1. In3AlN2As2 (space group Cm, no. 8): HSE06 electronic density of states near the Fermi level (within about 0.2 eV) 0.018 states/eV per atom
2. LuCoIn5 (space group P4/mmm): HSE06 electronic density of states near the Fermi level (within about 0.2 eV) 0.309 states/eV per atom, Hill-averaged shear modulus G_H 37.30 GPa, modulus of elasticity (Hill average) 96.35 GPa, elastic constant C11 135.6 GPa, elastic constant C12 43.00 GPa, elastic constant C13 52.14 GPa
3. Ni3Sn (space group I4/mmm, no. 139): rev-vdW-DF2 electronic density of states near the Fermi level (within about 0.2 eV) 0.623 states/eV per atom, Fermi-surface average of v_F 4.109 10⁵ m/s
4. CoRu3Ni4 (space group P4/mmm, no. 123): PBEsol electronic density of states near the Fermi level (within about 0.2 eV) 1.490 states/eV per atom, near-E_F spin polarization -24.66 %, Hill-averaged shear modulus G_H 124.4 GPa, modulus of elasticity (Hill average) 323.4 GPa, elastic constant C11 420.6 GPa, elastic constant C12 194.2 GPa
5. CaLaZn4 (space group Imm2, no. 44): HSE06 electronic density of states near the Fermi level (within about 0.2 eV) 0.580 states/eV per atom
6. TiMoS4 (space group R3m), -0.8% uniaxial strain along [1-100]: LDA electronic density of states near the Fermi level (within about 0.2 eV) 0.289 states/eV per atom, strain energy E_s 0.580 meV per atom, uniaxial stress (tension positive) -1.504 GPa
7. SrRhZn (space group P-6m2, no. 187): HSEsol electronic density of states near the Fermi level (within about 0.2 eV) 0.289 states/eV per atom, Fermi-surface average of v_F 8.752 10⁵ m/s
8. TaCu3Al2 (space group P4/mmm): LDA electronic density of states near the Fermi level (within about 0.2 eV) 0.304 states/eV per atom
9. ZrCuAl (space group P63/mmc, no. 194), fixed TiCuAl cell: r²SCAN electronic density of states near the Fermi level (within about 0.2 eV) 0.689 states/eV per atom, Drude plasma energy ħω_p averaged over directions 5.258 eV, intraband plasma frequency ω_p (E ∥ ab) 3.019 eV, ω_p ∥ c 8.043 eV, orientationally averaged ρλ figure of merit 8.807 10⁻¹⁶ Ω m², basal-plane ρλ 25.08 10⁻¹⁶ Ω m²
10. NbB2 (space group R-3m, no. 166): r2SCAN+rVV10 electronic density of states near the Fermi level (within about 0.2 eV) 0.486 states/eV per atom, Fermi-surface average of v_F 4.999 10⁵ m/s
11. TaPd5 (space group Cmmm, no. 65): PBEsol+SOC electronic density of states near the Fermi level (within about 0.2 eV) 0.536 states/eV per atom
12. ZrZn2Si (space group P4/mmm): vdW-DF2 electronic density of states near the Fermi level (within about 0.2 eV) 0.400 states/eV per atom, Fermi-surface average of v_F 6.113 10⁵ m/s, Drude plasma energy ħω_p averaged over directions 5.592 eV, intraband plasma frequency ω_p (E ∥ ab) 5.791 eV, ω_p ∥ c 5.171 eV, orientationally averaged ρλ figure of merit 12.32 10⁻¹⁶ Ω m²
13. Nb3N2 (space group R-3c, no. 167): PBEsol electronic density of states near the Fermi level (within about 0.2 eV) 0.510 states/eV per atom, Hill-averaged shear modulus G_H 137.9 GPa, modulus of elasticity (Hill average) 357.7 GPa, elastic constant C11 476.8 GPa, elastic constant C12 182.4 GPa, elastic constant C13 220.5 GPa
14. Sc2RhPd (space group Fm-3m, no. 225): SG4 electronic density of states near the Fermi level (within about 0.2 eV) 0.557 states/eV per atom, Fermi-surface average of v_F 5.923 10⁵ m/s, Drude plasma energy ħω_p averaged over directions 5.714 eV, orientationally averaged ρλ figure of merit 9.581 10⁻¹⁶ Ω m²
15. InMnP (space group P4/nmm, no. 129), fixed MgMnP cell: r2SCAN+rVV10 electronic density of states near the Fermi level (within about 0.2 eV) 0.572 states/eV per atom, near-E_F spin polarization -16.76 %, largest local spin magnetic moment μ_spin 1.407 μ_B
16. TaP (space group Pnma): HSE06 electronic density of states near the Fermi level (within about 0.2 eV) 0.262 states/eV per atom